Calculated properties

4H hexagonal elemental silver, initialized in the P63/mmc phase; PET-MAD-S 1.6 (machine-learned potential); energy relative to the fcc structure: 3.00 meV/atom